When Pb₃SnSe₄ (space group C2/m) is calculated with r2SCAN+rVV10, the formation energy is -0.44 eV per atom. We ran r2SCAN+SOC on the (100) facet of Sn₂Pd₃Au₂ (space group C2/m) (9.0 Å thick film) and found that its density of states within about 0.2 eV of the Fermi level is 0.401 states/eV per atom. We ran BEEF-vdW on the (100) surface of Co3Al2B2 (space group Cmmm) (4.4 Å film) (remark: doubtful: the cell's symmetry or starting geometry may have kept it from a lower structure) and found that its work function is 4.95 eV. When the (100) facet of MnPdCaGe₂ (space group I-4m2) (4.1 Å thick film) is calculated with r2SCAN+rVV10, the magnetic moment is 0.85 μB per atom.